Calculated properties

- MgBeSe2 in I-42d, Se_i: r2SCAN with HSE06 band edges (remark: further charges may be stable) transition level above valence band (+2/0) 0.45 eV, transition level below conduction band (+2/0) 3.20 eV, transition level above valence band (-1/-2) 3.51 eV, transition level below conduction band (-1/-2) 0.14 eV
- Ta2RuPtSn2 in I-42d, V_Sn: HSE06 transition level above valence band (-1/-2) 0.92 eV, transition level below conduction band (-1/-2) 0.53 eV, transition level above valence band (-2/-3) 1.22 eV, transition level below conduction band (-2/-3) 0.23 eV, transition level above valence band (-3/-4) 1.36 eV, transition level below conduction band (-3/-4) 0.09 eV
- B1 MgO, V_O–Ti_Mg center: PBE0 transition level above valence band (+3/+2) 2.88 eV, transition level above valence band (+2/+1) 3.53 eV, transition level above valence band (+1/0) 4.99 eV, transition level above valence band (0/-1) 6.67 eV
- quartz-type BAsO4 in P3121, interstitial H: DD-RSH-CAM transition level above valence band (+1/-1) 5.70 eV, transition level below conduction band (+1/-1) 3.28 eV